First-principles data

| compound | space group | case | method | remark | result |
|---|---|---|---|---|---|
| Nb3Al | Pm-3n | free-standing 0.77 nm diameter [111] nanowire, 24 atoms per repeat, as Al6Nb18, 300 K, current along the wire | RPBE on rescaled r2SCAN geometries | not checked against measurements; functionals differ widely on its moments | ballistic conductance G with a rigid -0.2 eV shift of the Fermi level 5.19 G₀; ballistic conductance G with a rigid -0.1 eV shift of the Fermi level 5.57 G₀; ballistic conductance G with a rigid +0.1 eV shift of the Fermi level 2.75 G₀; ballistic conductance G with a rigid +0.2 eV shift of the Fermi level 1.75 G₀ |
| CdTe | - | boron interstitial | DD-RSH-CAM | a lower state may be missing; spin-orbit coupling matters here, and is left out; this method missed its lab check | transition level ε(3+/1+) measured from the VBM 0.59 eV; transition level ε(3+/1+) measured down from the CBM 1.38 eV; transition level ε(1+/1-) measured from the VBM 1.84 eV; transition level ε(1+/1-) measured down from the CBM 0.12 eV |
| MoSi2(s) formation via MoCl5(g) + 9/4 Si2H6(g) → MoSi2(s) + 5/2 SiCl2(g) + 27/4 H2(g) | - | - | CCSD(T) with measured sublimation enthalpies and rev-vdW-DF2's formation energy of the solid | - | enthalpy of reaction at 298 K -3.42 eV |
| fourth transition state in the aqueous cleavage of the Si-N bond of Si(NHSiH3)F2-NHSiH3 (a cluster model of silicon nitride) by HF2⁻ with NH4⁺ | - | 3 further explicit waters, etchant at 1 mol/L, its parts already together, associative path; at this point: Si-N breaks | ωB97M-V/SMD//B3LYP-D4 | - | Si(central)–N(leaving) Wiberg index 0.08; IAO atomic charge at the Si centre 1.97 e; partial charge on the leaving nitrogen from intrinsic atomic orbital analysis -1.00 e |